Calculated properties

| crystal | symmetry | system | functional | remark | result |
|---|---|---|---|---|---|
| NbCuK$_{2}$Se$_{4}$ | Fddd | - | BEEF-vdW | - | computed minimum vertical band gap 1.862 eV |
| TiV7O16 | P1 | - | HSE12s | - | largest atomic spin magnetic moment 0.866 μ_B |
| CdCl2-type cobalt chloride | R-3m | two-dimensional crystal, 2L | r2SCAN+SOC | - | ionization energy 6.90 eV |
| PdRb$_{2}$H$_{4}$ | I4/mmm | (100) surface, film thickness 15.0 Å | r2SCAN+rVV10 | doubtful: it includes the strain energy of another functional's geometry | surface energy γ 0.29 J m⁻² |
| In$_{7}$P$_{2}$As$_{2}$Sb$_{3}$ | I-4m2 | neutral vacant As site, vs. pure elements, 28 atoms/cell | r2SCAN+SOC | doubtful: it includes the strain energy of another functional's geometry | formation energy 2.25 eV |
| CdPb$_{2}$S$_{2}$Se | P1 | (010) surface, film thickness 8.4 Å | HISS | - | computed bandgap energy 2.02 eV |
| MgBaS$_{2}$ | Pnma | (100) surface, film thickness 7.1 Å | r2SCAN+SOC | - | electron affinity χ 3.28 eV |
| MgAg2SnTe4 | I-4 | Cu substituting for Ag (site 2 of 2), 1 in 8 | HSE06 | - | substitution energy E$_{sub}$ 0.09 eV |